Calculated properties

Crystal & Space group & Method & Wavelength of the dip in reflectivity [nm] & Reflectance at the local minimum of the reflection spectrum [%] \\
\hline
V2FeRh & P4/mmm & r2SCAN & 490 & 51 \\
La₆Zn₅Ga & Cmmm & r2SCAN & 620 & 59 \\
BaCu₂As₂ & P4/mmm & r2SCAN & 630 & 27 \\
TiV₂P & Cmcm & r2SCAN & 430 & 51 \\
LaNiRhGa & R3m & r2SCAN & 670 & 54 \\
Ba₂Ag₄GeBi₃ & P-4m2 & r2SCAN+rVV10 & 670 & 37 \\
Zr₄Bi₂Sb & I-42d & r2SCAN & 430 & 40 \\
CaRu₂Sb₂ & I4/mmm & r2SCAN & 400 & 31 \\